We ran PBEsol on Ag$_5$AuSn$_4$Sb$_4$ (P$\bar{1}$, No. 2) and found that its mean interatomic distance between gold and its 7 nearest neighbouring atoms is 2.837 Å and its mean interatomic distance between silver and its 7 nearest neighbouring atoms is 2.851 Å.